Simulation summary

compound; space group; system; theory; density of states N(E) averaged over approximately EF ± 0.2 eV [states/eV per atom]
NiIrY2; Amm2; (110)-oriented surface, thickness t = 8.4 Å; HSE12; 0.357